Simulation summary

formula & symmetry & case & method & result \\
\hline
AlN$_3$ScY & P3m1, no. 156 & - & mBJ & harmonic average of the effective mass of holes over crystal directions 0.509 m_e \\
Al4PAs3 & R3m & - & r²SCAN & harmonic average of the effective mass of holes over crystal directions 0.304 m_e \\
GaB2N2P & I-4m2 & - & PBEsol & harmonic average of the effective mass of holes over crystal directions 0.331 m_e; G$_H$ 163.9 GPa; Hill-averaged Young's modulus 391.5 GPa; C$_{11}$ 447.1 GPa; C$_{12}$ 38.46 GPa \\
rock-salt sodium chloride & Fm$\bar{3}$m, no. 225 & at 4 gigapascals & SCAN & harmonic average of the effective mass of holes over crystal directions 1.161 m_e \\